Computed values

We ran LAK on r2SCAN geometries on an O atom (bonded to 1 Ga and 3 Zn at 1.85 to 2.27 Å) in amorphous InGaZnO4 (cooled at 3 K/ps) (defect-free, quenched sample 7) (remark: such values missed their lab check; a learned potential made the glass) and found that its electric quadrupole coupling constant C_Q of the O-17 nucleus is 1.74 MHz.